Simulation summary

Within r2SCAN+rVV10, 4H polytype SiC(11$\bar{2}$0), adsorbed I coverage 7.5 nm⁻² on the initially clean surface (1.07 nm² cell) is found to have a number of cleaved back bonds in the supercell of 0.